Cs2Ca2AsSb (P4mm) by r2SCAN (remark: without LO-TO splitting) -> maximum zone-center phonon frequency (no LO-TO splitting) 205 cm^-1
orthorhombic Cu2SnTe3 (No. 44), +2% biaxial strain in the (010) plane by r2SCAN (remark: without LO-TO splitting) -> maximum zone-center phonon frequency (no LO-TO splitting) 181 cm^-1